We ran r2SCAN+rVV10 on Ti(0001) deposited on LiTa3O8(110) (remark: this method failed a lab check: work of separation) and found that its work of separation is 3.04 J/m².
We ran r2SCAN+rVV10 with HSE06 band edges on KCl(100) on top of BeS(100) and found that its valence offset (film less substrate) is -1.04 eV and its conduction offset (film less substrate) is 1.47 eV.
We ran r2SCAN+rVV10 with HSE06 band edges on P63mc GaN(10-10) on Fm-3m ScN(100) and found that its valence offset (film less substrate) is -1.23 eV and its conduction offset (film less substrate) is 1.04 eV.
When Fm-3m Co2MnSi(111) on Fm-3m CdF2(111) is calculated with r2SCAN+rVV10 (remark: this method failed a lab check: work of separation), the work of separation is 1.47 J/m².
When a-La0.6Si0.4O1.24N0.31 in contact with 4H-SiC is calculated with r2SCAN with hybrid band edges (remark: a learned potential made the glass), the hole barrier is 0.988 eV.
We ran r2SCAN+rVV10 on the Al2O3(100) (β-gallia structure)/Ir(001) interface (remark: this method failed a lab check: a work of adhesion's change between two substrates) and found that its work of separation is 0.820 J/m², its work of adhesion (at most twice the metal's surface energy) is 0.823 J/m² and its contact angle is 140 degrees.
We ran r2SCAN+rVV10 on P6/mmm LaCu2(10-10) on Fm-3m ZrN(100) and found that its work of separation is 2.17 J/m², its shortest distance across is 1.96 Å and its contact potential is 1.88 eV.
When Hf3ZnN (Pm-3m) is calculated with DFT (r2SCAN), the calculated band gap is 0.00 eV.